| compound | space group | functional | remark | DD-r²SCANH direct–fundamental gap difference E_g,dir − E_g [eV] |
|---|---|---|---|---|
| Hg2(HF)(OH)2F2 | P21 | DD-r2SCANH with spin-orbit coupling | - | 0.00 |
| ordered Hg0.25Cd0.75Te0.25Se0.75 | No. 160 | DD-r2SCANH with spin-orbit coupling | - | 0.00 |
| CuZn2AlTe4 | No. 121 | DD-r2SCANH with spin-orbit coupling | - | 0.00 |
| beryllium molybdate | No. 82 | DD-r2SCANH with spin-orbit coupling | - | 0.00 |
| CsYO2 | No. 194 | DD-r2SCANH with spin-orbit coupling | - | 0.29 |
| InGeAsO6 | No. 102 | DD-r2SCANH with spin-orbit coupling | - | 0.00 |
| Sr2La3In2TaO12 | No. 2 | DD-r2SCANH with spin-orbit coupling | - | 0.07 |
| Ba3ScSb3 | No. 64 | DD-r2SCANH with spin-orbit coupling | - | 0.00 |
| neodymium aluminate | No. 167 | DD-r2SCANH | 4f levels left out | 0.05 |
| W7S30 | No. 1 | DD-r2SCANH with spin-orbit coupling | - | 0.12 |
| La2AgPO2 | No. 156 | DD-r2SCANH with spin-orbit coupling | - | 0.03 |
| NaGaTe2 | No. 122 | DD-r2SCANH with spin-orbit coupling | - | 0.00 |